amorphous In-Zn mixed oxide with a molar In-to-Zn ratio of 1:5, Zn atom (bonded to 4 O; 3.28 Å from the defect) at an O vacancy holding one H (charge -1; as H on metal; the missing O was bonded to 4 Zn; nearest metals Zn at 1.8 Å, Zn at 1.9 Å, Zn at 2.1 Å, Zn at 2.7 Å and Zn at 3.1 Å) | LAK on r²SCAN geometries (remark: such values missed their lab check; a learned potential made the glass; it may ionize in a larger cell; metals trap two of the electrons, and in HSE06 such forms are almost never as stable as charge +1) | QCC C_Q for Zn-67: -18.4 MHz
Ta (Im-3m), under a constant hydrostatic pressure of 8 GPa, in tension along [111], other stresses relaxed, stress and strain counted from the hydrostatic state | r2SCAN (remark: past the first instability in r2SCAN) | lateral strain ε_lat parallel to [1-10] at 37.5% axial extension: -9.0 % | lateral strain ε_lat parallel to [1-10] at 40% axial extension: -9.6 %
polar orthorhombic ZrO2 (No. 29) with 3.12% of the anions replaced by N and 1.56% of the O sites vacant to balance charge, epitaxial (111) film, in-plane biaxial strain of 0%, Zr32O61N2 supercell | r²SCAN+rVV10 | crystal density: 5.980 g cm⁻³ | effective polar optical phonon frequency: 307 cm⁻¹
AlN(0001) with three NH2 and one NH3 per four top-layer Al atoms, one on each, etch step *Al + *NH2 + HCl(g) + H2O(g) → *Al-Cl + H2O(g) + NH3(g) (HCl turning NH2 into NH3, with H2O as the proton's relay), surface unit cell of 1.00 nm² | transition-state theory on RPBE//r²SCAN+rVV10 (remark: not checked against measurements; the polar slab has an unscreened field) | log10 of the unimolecular rate constant in s⁻¹ at 25 °C, intermediate to transition state: -5.3 | log10 of the unimolecular rate constant in s⁻¹ at 250 °C, intermediate to transition state: 2.8 | log10 of the unimolecular rate constant in s⁻¹ at 600 °C, intermediate to transition state: 7.2
amorphous InGaZnO4 (cooled at 270 K/ps), Zn atom (bonded to 4 O; 3.12 Å from the defect) at an O vacancy holding two H (charge 0; as two H on metals; the missing O was bonded to 1 In, 1 Ga and 2 Zn; nearest metals Ga at 1.9 Å, Zn at 2.1 Å, Zn at 3.1 Å, In at 3.3 Å and In at 3.4 Å) | r2SCAN (remark: not checked against measurements; a learned potential made the glass; includes a lasting rearrangement of the glass; with the core hole its sign may differ) | ΔE_B(Zn 1s, initial state) with respect to the pristine-film Zn average: -0.01 eV | change in the atom's initial-state Zn 1s binding energy on introducing the defect: -0.23 eV
ZnPd5P (#123) | r²SCAN + SOC + Boltzmann transport (remark: the same calculation in r2SCAN missed its lab check) | electron-phonon resistivity at 673 K along [100]: 32.6 μΩ-cm | phonon-limited electrical resistivity along c at 673 K: 26.4 μΩ-cm | phonon-limited electrical resistivity at 673 K, averaged over directions: 30.3 μΩ-cm
CCHCH2CCCHCHC adsorbed on Ir(111) | optB88-vdW//rev-vdW-DF2 (remark: the same calculation in rev-vdW-DF2 missed its lab check) | formation energy referenced to gas-phase CH4 and H2: 7.45 eV
vapor-phase elimination of atomic H from AsH2(SiH3) to give AsH(SiH3) | CCSD(T)//ωB97X-D3(BJ) (remark: not checked against measurements) | BDE at 0 K: 3.10 eV
gas-phase dissociation Hguan → CH3CHNC(N(CH3)2)NHCH(CH3)2 + CH3, parent molecule: N,N'-diisopropyl-N'',N''-dimethylguanidine | ωB97M-V//ωB97X-D3(BJ) (remark: not checked against measurements) | BDE at 0 K: 3.25 eV
MoOCl4 adsorbed on Cl-precovered Mo(110) with 5.3 Cl atoms per nm², 1.12 nm² surface supercell | optB88-vdW//rev-vdW-DF2 (remark: the same calculation in rev-vdW-DF2 missed its lab check on clean surfaces; the layer rearranges into a higher form than its reference, and a lower one may exist; it may split as it lands; an adsorbed state may be short-lived) | adsorption energy difference from the bare surface (positive if weaker): 1.50 eV
Al2Cu (#140), freestanding 3-nm-thick (101)-oriented thin film, 48 atomic layers thick, terminated on each side by Al 0.34 Å above the next Cu plane before relaxation, current in the [1-1-1] direction at 300 K | RPBE on rescaled r²SCAN geometries (remark: not checked against measurements) | conductance per unit width in the ballistic limit: 22.3 G₀/nm | Sharvin conductance per unit area: 0.565 ×10¹⁵ S/m² | (G_bal/A)/(G_bal/A)_bulk: 0.582 | electrical conductivity normalized to the bulk value for the same constant relaxation time: 0.378
baddeleyite-type HfO2, point defect Al_Hf, spin-polarized, total moment 1 μB at charge state 0 and 0 μB at charge state -1 | HISS (remark: the same atoms are lower as another defect; the carrier changes its orbital on the way; the host also self-traps holes; from an extrapolated curve; such barriers missed their lab check, and real ones can be far lower) | classical hole trapping barrier from configuration-coordinate potential energy curves, defect charge -1 before capture: 0.00 eV